DFT results

Within HSE06-D3(BJ)//r2SCAN+rVV10, the etch step (*O)3Si(NH2) + HF(g) → (*O)2SiF(NH2) + *OH (HF breaking the Si-O back bond) on α-cristobalite SiO2(101) with 4.9 NH2 per nm² (1.63 nm² cell) (remark: r2SCAN+rVV10 missed its lab check on barriers; a higher saddle may lie on the way; the saddle covers only a later part of the step; the saddle covers only part of the step; the surface is metastable, as it has a lower form) is found to have an Ea (reverse) of 0.58 eV.